Calculated properties

Janus SnSSe / r²SCAN+rVV10 (remark: doubtful: it includes the strain energy of another functional's geometry) / ΔE_f -0.51 eV per atom
FeCo2Si (Fm-3m), (110) surface, 7.8 Å film / GGA-PBE / calculated energy gap 0.00 eV
Ta2WMoSi8 (Cmm2) / PET-OMAD-S (machine-learned potential) / compression modulus 190 GPa
CoPtGeSi (P21), (001) facet, 11.0 Å thick film / LDA (remark: doubtful: it includes the strain energy of another functional's geometry) / γ_surf 1.17 J m⁻²
iron diantimonide (Pnnm), (001) facet, 4.7 Å thick film / MACE-MPA-0 (machine-learned potential) / γ_surf 0.88 J m⁻²
Al5P3Sb2 (I-4m2) / PET-OMat-S+D3(BJ) (machine-learned potential) / ΔE_f -0.31 eV per atom
titanium zirconium nitride TiZr2N3 (P-3m1) / optB88-vdW / density of states within about 0.4 eV of the Fermi energy 0.367 states/eV per atom
ScGeSbTe4 (R3m), neutral tellurium vacancy (V_Te) (next to 3 Sb and 3 Sc), supercell of 28 atoms / r²SCAN+rVV10 / mean outward relaxation of the nearest neighbours around the defect -0.049 angstrom / largest atomic shift in the host crystal 0.231 angstrom
potassium lanthanum titanium oxide KLaTi2O6 (I-42m) / GGA-PBEsol (remark: doubtful) / directionally averaged hole effective mass (harmonic mean) 1.200 m₀
Al6P4AsSb (Cm), neutral P vacancy (site 4 of 4), 36-atom cell / GGA-PBE (remark: doubtful) / cell spin magnetic moment 0.333 μB / maximum site-projected spin moment 0.109 μB
indium aluminum nitride InAlN2 (R3m), (11-20) facet, 8.3 Å thick film / HSE06@PBE / calculated energy gap 1.73 eV [measured: Al0.5In0.5N (alloy, wurtzite, P63mc): optical gap 2.56 eV (film, sputtered on sapphire, degenerate n-type 10^20-10^21 cm-3, Burstein-Moss shifted)]
nickel metaphosphate (C2/c), neutral nickel vacancy (V_Ni) (site 2 of 2), supercell size: 36 atoms, reference: pure elements / r²SCAN (remark: doubtful) / defect formation energy 6.02 eV
palladium tungsten oxide PdWO4 (Cmmm), atomically thin sheet, number of layers: 1 / LDA / calculated energy gap 0.00 eV
rhombohedral Bi (R-3m), (0001) surface, 15.5 Å film / PBEsol+SOC / work function φ 3.91 eV [measured: Bi (A7, R-3m): work function 4.36 eV (photoelectric)]
rutile stannic oxide, neutral oxygen vacancy (V_O), in the oxygen-rich limit, using a cell of 24 atoms / GGA-PBE (remark: doubtful: it includes the strain energy of another functional's geometry) / defect formation energy 3.93 eV
Ba2ZnO3 (C2/c), (001) surface, 18.7 Å film / HSE06@PBE / calculated energy gap 3.95 eV